Computed values

Formula	System	Method	Remark	E_ads of the reactant prior to reaction (more negative = stronger binding) [eV]
dimer-reconstructed Si(100)-(2×1) surface with each dimer atom capped by one Cl	etch step (*Ge)2SiCl2 + Cl(g) → (*Ge)SiCl3 + *Ge• (Cl• breaking the Si-Ge back bond, from the Si side; once the site has reacted with 1 Cl2; Ge in place of two of the site's Si neighbours), surface unit cell of 1.18 nm²	HSE06-D3(BJ)//r2SCAN+rVV10 with a ωB97M-V cluster correction	not checked against measurements; includes the strain of a crowded layer; without the halogen atom's spin-orbit coupling	-0.24